Ag1 In1 La6 (#139) by r2SCAN meta-GGA -> R at λ = 450 nm 65 %, R at λ = 550 nm 70 %, R at λ = 633 nm 68 %, R at λ = 650 nm 68 %
Ag3 Ca1 Y2 (#164) by r2SCAN meta-GGA -> R at λ = 450 nm 38 %, R at λ = 550 nm 42 %, R at λ = 633 nm 48 %, R at λ = 650 nm 56 %
Sb3 Tm5 (#62) by r²SCAN+rVV10 -> R at λ = 450 nm 38 %, R at λ = 550 nm 37 %, R at λ = 633 nm 38 %, R at λ = 650 nm 39 %
BaPt3GeSi (Cmcm) by r2SCAN meta-GGA -> R at λ = 450 nm 46 %, R at λ = 550 nm 40 %, R at λ = 633 nm 44 %, R at λ = 650 nm 45 %
Ba5 In1 Zn5 (#187) by r2SCAN meta-GGA -> R at λ = 450 nm 41 %, R at λ = 550 nm 50 %, R at λ = 633 nm 57 %, R at λ = 650 nm 59 %
Ca1 Cu3 Pt2 (#191) by r2SCAN meta-GGA -> R at λ = 450 nm 47 %, R at λ = 550 nm 54 %, R at λ = 633 nm 59 %, R at λ = 650 nm 60 %
Ca1 Ce3 P4 (#65) by r2SCAN meta-GGA -> R at λ = 450 nm 37 %, R at λ = 550 nm 38 %, R at λ = 633 nm 41 %, R at λ = 650 nm 40 %
Y5ZnSi2 (I4/mcm) by r2SCAN meta-GGA -> R at λ = 450 nm 38 %, R at λ = 550 nm 43 %, R at λ = 633 nm 46 %, R at λ = 650 nm 48 %